NiDySi2 (space group Cmcm, No. 63) was studied in SCAN+rVV10 (remark: not the ground state), where its magnetization M equals 1.21 μ_B/atom.